Sr7CoTi6Ir2O24 [#1] was studied in DFT-HSE06, where its electronic dielectric constant equals 5.66.
Within DFT-r2SCAN, Sr2La2O5 [#166] is found to have an electronic dielectric constant of 3.98, a min. optical phonon freq. (Γ point) of 68 cm⁻¹ and a highest phonon frequency at Γ with the non-analytical term correction of 543 cm⁻¹.
Within DFT-HSE06, tetragonal zircon bismuth vanadate is found to have an electronic dielectric constant of 4.95, a min. optical phonon freq. (Γ point) of 56 cm⁻¹ and a highest phonon frequency at Γ with the non-analytical term correction of 952 cm⁻¹.
Ca23ZnSn4O32 [Cmmm] was studied in r²SCANh, where its electronic dielectric constant equals 3.24, its min. optical phonon freq. (Γ point) equals 26 cm⁻¹ and its highest phonon frequency at Γ with the non-analytical term correction equals 598 cm⁻¹.
normal spinel magnesium aluminate was studied in DFT-HSE06, where its electronic dielectric constant equals 2.87, its min. optical phonon freq. (Γ point) equals 267 cm⁻¹ and its highest phonon frequency at Γ with the non-analytical term correction equals 860 cm⁻¹. In the lab, it shows an electronic permittivity of 2.95 (square of refractive index, labelled sodium D line).
Within DFT-r2SCAN, Bi4Ta2O11 [P-1] is found to have an electronic dielectric constant of 5.66, a min. optical phonon freq. (Γ point) of 42 cm⁻¹ and a highest phonon frequency at Γ with the non-analytical term correction of 902 cm⁻¹.
Sr2Hf3O8 [C2/m] was studied in DFT-r2SCAN, where its electronic dielectric constant equals 3.53, its min. optical phonon freq. (Γ point) equals 89 cm⁻¹ and its highest phonon frequency at Γ with the non-analytical term correction equals 662 cm⁻¹.
Within DFT-HSE06, Lu2SiO5 (LSO) [#15] is found to have an electronic dielectric constant of 3.06, a min. optical phonon freq. (Γ point) of 71 cm⁻¹ and a highest phonon frequency at Γ with the non-analytical term correction of 1042 cm⁻¹.
johachidolite CaAlB3O7 was studied in DFT-r2SCAN, where its electronic dielectric constant equals 3.00, its min. optical phonon freq. (Γ point) equals 107 cm⁻¹ and its highest phonon frequency at Γ with the non-analytical term correction equals 1400 cm⁻¹.
Within HSE06, on the structure from r²SCAN, Gd3YO6 [#148] is found to have an electronic dielectric constant of 3.68.
Within DFT-r2SCAN, ZrW2O8 (zirconium tungstate) [#164] (remark: relaxed again to a c axis 7% shorter than its try's) is found to have an electronic dielectric constant of 3.72.
Tl4V2O7 (thallium pyrovanadate) [#164] was studied in DFT-HSE06, where its electronic dielectric constant equals 4.53, its min. optical phonon freq. (Γ point) equals 11 cm⁻¹ and its highest phonon frequency at Γ with the non-analytical term correction equals 924 cm⁻¹.
SrAl2O4 [P21/c] was studied in DFT-r2SCAN, where its electronic dielectric constant equals 2.77, its min. optical phonon freq. (Γ point) equals 59 cm⁻¹ and its highest phonon frequency at Γ with the non-analytical term correction equals 928 cm⁻¹.
Within DFT-r2SCAN, Bi2Si2O7 [#12] is found to have an electronic dielectric constant of 3.97, a min. optical phonon freq. (Γ point) of 59 cm⁻¹ and a highest phonon frequency at Γ with the non-analytical term correction of 1107 cm⁻¹.
Cu3VO6 [Cmc21] was studied in HSE06, on the structure from r²SCAN, where its electronic dielectric constant equals 4.81.
Within HSE06, on the structure from r²SCAN, Be15FeO16 [#8] is found to have an electronic dielectric constant of 3.06.